First-principles data

Crystal, Symmetry, System, Method, Remark, Surface energy [J/m2]
RbLiCl2, Cmcm, "(1 0 0) facet, thickness t = 4.1 Å", r2SCAN meta-GGA, -, 0.24
chalcopyrite MgSnSb2, -, "(1 1 0) facet, thickness t = 9.2 Å", SCAN, doubtful: it includes the strain energy of another functional's geometry, 0.52
Ag2CdSiS3Te, Cm, "(0 1 0) facet, thickness t = 11.8 Å", r2SCAN meta-GGA, -, 0.36
CsCaBr3, Cmcm, "(110) surface, 12.4 Å film", r2SCAN meta-GGA, -, 0.26
Ca4Al2N, I4_1/amd, "(1 1 0) facet, thickness t = 5.1 Å", HSE06 hybrid DFT, doubtful: it includes the strain energy of another functional's geometry, 0.93
TaOsSb, F-43m, "(110) surface, 13.1 Å film", r2SCAN+SOC, doubtful: it includes the strain energy of another functional's geometry, 2.14
LaCoAl, Pbcm, "(1 0 0) facet, thickness t = 11.1 Å", r2SCAN meta-GGA, -, 0.69
LiLuF4, I4_1/a, "(0 0 1) facet, thickness t = 10.5 Å", WC, doubtful: it includes the strain energy of another functional's geometry, 0.78
K2TlVSe4, I-42m, "(001) surface, 7.6 Å film", r2SCAN meta-GGA, -, 0.19
Ag3Sn4, C2/m, "(0 0 1) facet, thickness t = 16.6 Å", r2SCAN+SOC, doubtful: it includes the strain energy of another functional's geometry, 0.60
BaAuGe2, Cmcm, "(1 0 0) facet, thickness t = 11.8 Å", TM, doubtful: it includes the strain energy of another functional's geometry, 0.91
RbZnI3, C2/m, "(0 0 1) facet, thickness t = 11.7 Å", HSE06 hybrid DFT, -, 0.03
AgBi2S3F, P2_1/m, "(0 1 0) facet, thickness t = 3.9 Å", r2SCAN+D4, doubtful: it includes the strain energy of another functional's geometry, 0.40
Co2Ni2Cu3, R-3m, "(10-11) facet, thickness t = 8.5 Å", SevenNet-0 (machine-learned potential), -, 1.65
SrSc4Ni5, P4/mmm, "(1 1 0) facet, thickness t = 9.0 Å", r2SCAN+rVV10, -, 1.32
ZnSi2O5, Cmcm, "(0 0 1) facet, thickness t = 14.6 Å", DFT-LDA, doubtful: it includes the strain energy of another functional's geometry, 1.15